Simulation summary

Formula	Symmetry	System	Functional	Remark	Result
PdCeAs(101̄0) slab	#194	terminated by half a plane of Ce, with PdAs beneath	DFT (r2SCAN)	-	outward shift δz of outer Ce atoms with respect to mid-slab -0.38 Å
β-gallia	-	indium–zirconium complex (InGa–ZrGa)	PBE0	-	association energy for (In(Ga)-Zr(Ga))⁺¹ formed from In(Ga)⁰ + Zr(Ga)⁺¹ (> 0 is attractive) 0.00 eV
Ca₂Ge (dicalcium germanide)	#62	samarium atom occupying a calcium lattice site (SmCa), 4c site (0.15, 0.25, 0.58), most favorable growth conditions for this defect	r2SCAN with HSE06 band edges	-	defect formation energy at the valence band maximum (q = +1) -0.29 eV; defect formation energy at the valence band maximum (q = 0) 0.44 eV
WLa₂O₆	#31	zirconium atom occupying a lanthanum lattice site (ZrLa), Wyckoff position 2a (0, 0.04, 0)	r2SCAN with HSE06 band edges	further charges may be stable	(+1/0) defect level above the top of the valence band 3.43 eV; (+1/0) defect level below the bottom of the conduction band 0.91 eV
KClO₃ (Berthollet's salt)	#62	(0 1 1) facet, O-terminated, with O and Cl beneath, from the bulk band edges	hybrid DFT (HSE06)	-	ionization potential 7.6 eV
TmNiC2	Amm2	(011) surface, ending in Tm over C	DFT (r2SCAN)	-	vacuum work function 2.8 eV
AuSr₂N	#63	dilute Cu impurity	DFT (r2SCAN)	it replaces Au	ΔH_sol at saturation 0.94 eV; volume change -0.6 Å³ per solute atom
NiGe2	Cmce	(001) surface, ending in 2 Ge over Ge and, on the other side, ending in Ge over 2 Ni	DFT (r2SCAN)	-	mean surface energy γ 1.00 J m⁻²; tensile surface stress averaged over both faces and all in-plane directions 0.1 N/m
Sc₂Se₃ (scandium(III) selenide)	#12	zinc atom occupying a scandium lattice site (ZnSc), Wyckoff site 4g, x = 0, y = 0.33, z = 0, growth conditions minimizing the defect's E_form	r2SCAN with HSE06 band edges	-	defect formation energy at the valence band maximum (q = +1) 1.81 eV; defect formation energy at the valence band maximum (q = 0) 1.55 eV; defect formation energy at the valence band maximum (q = -1) 1.56 eV
AlGaAu₂Y	#129	-	DFT (r2SCAN)	-	calculated bandgap 0.0 eV
rutile titania	#136	magnesium–magnesium complex (MgTi–MgTi)	DFT (r2SCAN)	sensitive to the host's soft mode	metastable (−1/−2) defect level above the top of the valence band -0.05 eV; metastable (−2/−3) defect level above the top of the valence band -0.17 eV
Zr₃MgN₄(0 0 1) slab	#139	MgZrN₂-terminated, with Zr₂N₂ beneath	DFT (r2SCAN)	-	vacuum work function 2.2 eV
ScTi3N4	Cmmm	-	DFT (r2SCAN)	-	minimum titanium–nitrogen bond distance d_min 2.11 Å; minimum scandium–nitrogen bond distance d_min 2.18 Å
high-temperature barium metasilicate	-	silicon vacancy (VSi)	hybrid DFT (HSE06)	-	0–0 transition energy for hole capture starting from charge state -2 3.40 eV; lattice reorganization energy λ (h⁺ capture, initial q = -2) 2.00 eV; emission peak energy for radiative hole capture in charge state -2 1.40 eV; PL band width W(300 K) for hole capture by the -2 state 0.88 eV
SrMoF6	R-3	(0001) surface, ending in 3 F over Mo, from the bulk band edges	r2SCAN+U	-	EA 5.9 eV
GaAlF6	R-3	(10-14) surface, ending in 2 F over GaAlF2, from the bulk band edges	hybrid DFT (HSE06)	-	ionization potential 13.9 eV
monoclinic hafnium dioxide	#14	yttrium–yttrium complex (YHf–YHf)	hybrid DFT (HSE06)	the host may rearrange around Y_Hf–Y_Hf(+1)	spin magnetic moment in the +1 charge state 1 μ_B
LiScF₄ (lithium scandium tetrafluoride)	#88	(1 0 1) facet, F-terminated, with Li beneath	DFT (r2SCAN)	-	surface energy per unit area 0.7 J m⁻²
4H-silicon carbide	#186	arsenic–vacancy complex (AsSi–VSi)	hybrid DFT (HSE06)	As_Si–v_Si can rearrange into a lower defect; shallow levels aren't counted	lower limit of the stable charge-state range -3 e
NaLuS₂ (sodium lutetium sulfide)	#166	nickel atom occupying a lutetium lattice site (NiLu), in the growth environment that most promotes this defect	r2SCAN with HSE06 band edges	-	defect formation energy at the valence band maximum (q = +1) 0.55 eV; defect formation energy at the valence band maximum (q = 0) 1.25 eV; defect formation energy at the valence band maximum (q = -1) 2.20 eV; defect formation energy at the valence band maximum (q = -2) 5.16 eV; defect formation energy at the valence band maximum (q = -3) 8.55 eV
ErPO4	I41/amd	O vacancy	r2SCAN with HSE06 band edges	further charges may be stable	zero-phonon line energy E_ZPL for capture of an electron by the defect with charge +2 5.12 eV; structural relaxation energy after a defect of charge +2 captures an electron 3.25 eV; mean phonon energy E_ph for capture of an electron by the +2 charge state 26 meV; lower bound on the HR factor for electron capture at charge +2 124.3; classical barrier for electron capture by multiphonon emission at a center of charge +2 0.27 eV; PL band maximum ħω_max for radiative capture of a CBM electron in charge state +2 1.87 eV
Ir₂Si(1 0 0) slab	#62	Ir-terminated, with Ir beneath	DFT (r2SCAN)	-	isotropic surface stress f (tensile positive) 3.2 N/m
2H-tungsten diselenide	-	chlorine–nitrogen complex (ClSe–NSe)	DFT (r2SCAN)	-	association energy for (Cl(Se)-N(Se))⁰ formed from Cl(Se)⁺¹ + N(Se)⁻¹ (> 0 is attractive) 0.73 eV
Sr₂MgB₂O₆(2 0 1̄) slab	#12	BO-terminated, with Sr beneath, from the bulk band edges	hybrid DFT (HSE06)	-	ionization potential 6.8 eV